{"formula": "C on O's site in a stack of amorphous HfO2 between Pt(111) electrodes", "case": "1.2 Å from the electrode's outer plane at interface 1, at a site bonded to 2 Hf + 1 Pt, 9.9×10¹³ per cm²", "xc": "HSE06", "remark": "one site in one model; the defect moves or rebonds away from this site; includes another atom's leaving its site; includes a wider rearrangement of the stack; run without spin; only its sign was checked against measurements", "shift of the electron barrier (positive if the effective work function rises) [eV]": 0.06}
{"formula": "OH-terminated amorphous SiO2 (4.1 OH nm⁻²)", "case": "etch step (*O)SiF3 + H2O(g) + H2O(g) → *OH + H2O(g) + SiF3(OH)(g) (H2O breaking the last Si-O back bond, with a second H2O as the proton's relay; once the site has reacted with 2 HF), Si site with initial Si-F bond lengths of 1.56, 1.57 and 1.57 Å and Si-O of 1.60 Å, cleavage of the 1.60 Å bond, 1.45 nm² surface cell", "xc": "rev-vdW-DF2//r²SCAN+rVV10", "remark": "r2SCAN+rVV10 missed its lab check on barriers; one patch of a glass that a learned potential made; one site of one small amorphous model; the surface is metastable, as it has a lower form", "activation barrier (from the adsorbed state) [eV]": 0.68, "transition-state energy (relative to the separated reactants) [eV]": -0.48, "reverse barrier (from the adsorbed products) [eV]": 0.30, "overall barrier (largest rise from any state to a later one, desorption included) [eV]": 1.25}
{"formula": "gaseous Co(HCOO)(CO)2", "xc": "ωB97X-D3(BJ)", "dipole moment [D]": 2.16}
{"formula": "Ru(EtCp)2 adsorbed on bare β-Mo2N(001)", "case": "intact molecule, surface coverage 0.69 nm^-2", "xc": "r²SCAN+rVV10", "remark": "partly dissociated, with a bond stretched by over 18%; the surface is metastable, as it has a lower form", "shortest bond from adsorbate Ru to surface Mo [Å]": 2.69, "shortest bond from adsorbate C to surface Mo [Å]": 2.23, "shortest bond from adsorbate Ru to surface N [Å]": 2.11, "shortest bond from adsorbate H to surface Mo [Å]": 2.06, "largest change in Ru-C bond length on adsorption [Å]": 1.909, "largest change in C-C bond length on adsorption [Å]": 0.068}
{"formula": "gaseous SOF4⁺", "case": "doublet, cation of: thionyl tetrafluoride", "xc": "ωB97X-D3(BJ)", "zero-point energy [eV]": 0.484, "lowest harmonic wavenumber [cm-1]": 194, "highest harmonic wavenumber [cm-1]": 1120}
{"formula": "clean Co(0001) surface", "case": "surface Co atom (bonded to 9 Co, and to Cl of the adsorbate; 0.1 Å above the adsorbate-free surface's top heavy atom; one of 3 alike) beside reacted SiHCl3 (split into Cl2Si (on Co), H (on Co) and Cl (on Co)), coverage 1.19 × 10¹⁴ cm⁻²", "xc": "RPBE ΔSCF on r²SCAN+rVV10 geometries", "remark": "its lab check passed, but had no case like this; its calibration, in a metal, may not carry over; other products may be lower; about the mean of a spin-split line", "core-level Co 2p3/2 binding energy (from the Fermi level, calibrated to one measured line) [eV]": 778.08}
{"formula": "gas-phase reaction AlBr3(SMe2) → AlBr3 + Me2S", "xc": "ωB97M-V//PBE0-D3(BJ)", "remark": "this method missed its lab check", "bond dissociation enthalpy at 298 K [kJ/mol]": 120.3, "Gibbs energy of reaction at 298 K and 1 bar [kJ/mol]": 73, "Gibbs energy of reaction at 500 K and 1 bar [kJ/mol]": 38, "Gibbs energy of reaction at 700 K and 1 bar [kJ/mol]": 5}
{"formula": "gas-phase dissociative ionization e⁻ + i-Si4H10 → Si(SiH3)3 + H⁺ + 2 e⁻", "xc": "ωB97M-V//ωB97X-D3(BJ)", "remark": "not checked against measurements", "thermochemical threshold energy at 0 K [eV]": 17.05}
{"formula": "gaseous SbI3", "case": "name: antimony triiodide", "xc": "PBE0-D3(BJ)//ωB97X-D3(BJ)", "remark": "not checked against measurements; probably a little low, as the bonds to iodine come out too short", "vertical electron affinity [eV]": 1.09, "anion vertical detachment energy [eV]": 3.46}
{"formula": "monoclinic gallium(III) oxide", "case": "defect pair of a substitutional lithium impurity at the gallium site and an oxygen vacancy defect, lowest-energy configuration for each charge state", "xc": "r2SCAN", "remark": "the supercell may bias an open shell's anisotropy; not checked against measurements", "lowest principal value of the elastic dipole (positive if it expands the crystal) (charge +2, Fermi level at the valence band top) [eV]": -0.7, "middle principal value of the elastic dipole (positive if it expands the crystal) (charge +2, Fermi level at the valence band top) [eV]": 6.0, "highest principal value of the elastic dipole (positive if it expands the crystal) (charge +2, Fermi level at the valence band top) [eV]": 8.4}
{"formula": "hexagonal AlN (aluminum nitride)", "sg": "P6_3mc", "case": "(10-10) cleavage with H occupying interstitial sites on the fracture plane, WZ phase, H coverage of the plane 1.62 nm⁻² = 1 per 4 primitive surface cells, cell charge q = 0, interlayer distance at the cut 1.79 Å, both surfaces Al–N terminated", "xc": "r2SCAN", "rigid separation energy (at a rigid opening of 0.25 Å) [J/m²]": 0.561, "rigid separation energy (at a rigid opening of 0.45 Å) [J/m²]": 1.381, "rigid separation energy (at a rigid opening of 0.65 Å) [J/m²]": 2.225, "rigid separation energy (at a rigid opening of 0.9 Å) [J/m²]": 3.156, "rigid separation energy (at a rigid opening of 1.4 Å) [J/m²]": 4.438, "rigid separation energy (at a rigid opening of 2.2 Å) [J/m²]": 5.313}
{"formula": "the gas-phase dissociative electron attachment e⁻ + TaCl4(acac) → TaCl4⁻ + acac", "case": "acac: acetylacetonato", "xc": "r²SCAN-D4//ωB97X-D3(BJ)", "remark": "not checked against measurements; a ground state's spin is unsure", "thermochemical threshold energy at 0 K [eV]": 2.70}
{"formula": "aqueous H2O2 oxidation, with NH3 participating, of the Ge–Si bond in a cluster mimicking SiGe (GeH2(SiH3)-SiH3)", "case": "3 further explicit waters, etchant at 1 mol/L, its parts already together, an alternative to the lowest path found, multistep oxidation", "xc": "LC-ωPBE-D3(BJ)/SMD//B3LYP-D4", "remark": "this method missed its lab check; ωB97M-V's barriers for Ge and SiGe are far above those from measured etch rates", "Gibbs energy barrier at 25 °C (largest rise from the reactants or any minimum reached first) [kJ/mol]": 104.1}
{"formula": "a-In-Zn-O (cation ratio In:Zn = 1:3)", "case": "O atom (bonded to 1 In and 3 Zn; 2.71 Å from the defect) at an O vacancy holding two H (charge +2; as one H on metal and a hydroxyl; the missing O was bonded to 2 In and 2 Zn; nearest metals Zn at 1.8 Å, Zn at 2.3 Å, In at 2.5 Å, In at 2.6 Å and Zn at 2.8 Å)", "xc": "LAK on r²SCAN geometries", "remark": "such values missed their lab check; a learned potential made the glass; the sign means little, as η is near 1", "quadrupole coupling C_Q of ¹⁷O [MHz]": 2.22}
{"formula": "bare monoclinic-phase HfO2 (-111) substrate", "case": "surface Hf atom (bonded to 6 O, and to C of the adsorbate; 0.9 Å below the adsorbate-free surface's top heavy atom) beside intact adsorbed ZnEt2, coverage 0.76 × 10¹⁴ cm⁻²", "xc": "r²SCAN+rVV10", "shortest bond length Hf-O [Å]": 2.03, "longest bond length Hf-O [Å]": 2.33, "bond length Hf-C (to the adsorbate) [Å]": 2.76}
{"formula": "a-In-Ga-O (cation ratio In:Ga = 2:1)", "case": "Ga atom (bonded to 5 O; 3.04 Å from the defect) at an O vacancy holding two H (charge +2; as one H on metal and a hydroxyl; the missing O was bonded to 4 In; nearest metals In at 2.1 Å, In at 2.2 Å, In at 2.3 Å, In at 2.6 Å and In at 3.6 Å)", "xc": "r2SCAN", "remark": "not checked against measurements; a learned potential made the glass; without the cell's charged background, about 0.2 eV higher per unit of positive charge; with the core hole its sign may differ", "initial-state Ga 1s binding-energy shift (relative to its element's mean in the defect-free film) [eV]": -0.19, "initial-state Ga 1s binding-energy shift (relative to the same atom without the defect) [eV]": 0.15}